{"compound": "lithium zinc sulfide (Li2ZnS2)", "space_group": "P-4m2", "method": "r2SCAN+rVV10", "density [g/cm³]": 2.66, "cohesive energy [eV/atom]": 3.40}
{"compound": "Bi2Ge7Te10", "space_group": "R3m", "method": "r2SCAN+rVV10", "density [g/cm³]": 6.65, "energy above competing phases [meV/atom]": 42, "cohesive energy [eV/atom]": 3.17}